First-principles data

An O atom (bonded to 3 In and 1 Zn; 3.29 Å from the defect) at an O vacancy holding one H (charge -1; as H on metal; the missing O was bonded to 1 In, 1 Ga and 2 Zn; nearest metals Ga at 1.7 Å, Zn at 2.1 Å, In at 2.5 Å, Zn at 2.9 Å and Zn at 3.5 Å) in non-crystalline In–Ga–Zn oxide with [In]:[Ga]:[Zn] = 4:2:3 was studied in LAK on r2SCAN geometries (remark: such values missed their lab check; a learned potential made the glass; it may ionize in a larger cell; metals trap two of the electrons, and in HSE06 such forms are almost never as stable as charge +1), where its C_Q (e²qQ/h) of ¹⁷O equals -2.60 MHz.